Calculated properties

P6/mmm SrAg5(10-10) on R-3m CuRhO2(01-12) was studied in r2SCAN+rVV10 with HSE06 band edges (remark: this method failed a lab check: a barrier's change between two metals on one substrate), where its electron barrier equals 1.28 eV and its hole barrier equals 1.01 eV. Within r2SCAN+rVV10 with HSE06 band edges, monolayer ZrSe2 on ZrTe2 (remark: this method failed a lab check: a barrier's change between two contacts, against spectra) is found to have an electron barrier of 0.258 eV and a hole barrier of 0.784 eV. Within HSE06 hybrid DFT, Ge impurity on the Ga site at the Au(001)/β-Ga₂O₃(100) interface (2.83×10¹⁴ per cm²) (remark: a lone dopant may differ; an idealized interface; the same calculation in r2SCAN failed its lab check on Si and Ge) is found to have a segregation energy (from the interior of β-Ga2O3) of -0.56 eV and a shift of the electron barrier (doped less clean) of 0.16 eV. Within r2SCAN meta-GGA, Ti5Si3 on AlAs(001) is found to have an interface energy of 0.77 J/m². the ZrO₂–crystalline HfLu interface was studied in r2SCAN meta-GGA (remark: a learned potential made the glass; this method failed its lab check), where its effective work function equals 3.388 eV. an A15 Nb₃Au(100)/cubic Laves phase ZrW₂(100) stack was studied in r2SCAN+rVV10, where its work of separation equals 6.39 J/m², its shortest distance across equals 2.75 Å and its contact potential equals -0.19 eV. Within r2SCAN+rVV10, a MgAl₂Se₄/WSi₂N₄ van der Waals heterostructure is found to have a binding energy of 15.67 meV/Å², a spacing of 3.357 Å and an interface dipole of 0.07 eV. a hexagonal Cr₂AlC(0001)/monoclinic Cu₆Sn₅(110) stack was studied in r2SCAN+rVV10, where its work of separation equals 3.33 J/m², its shortest distance across equals 2.41 Å and its contact potential equals 0.32 eV.